Calculated properties

Co₇Al [Fm-3m, cubic], (001) in-plane biaxial strain of +1.6%
functional: DFT-r2SCAN
magnetization M: 1.45 Bohr magnetons per atom

MnFe₂Si [P4/mmm, tetragonal], up-up-down spin configuration
functional: DFT-r2SCAN
electronic density of states near the Fermi level (within about 0.4 eV): 0.566 states/eV per atom
near-E_F spin polarization: 18.21 %
maximum local spin moment: 3.056 μB
energy difference ΔE with respect to the FM-initialised solution: 147.1 meV per Mn atom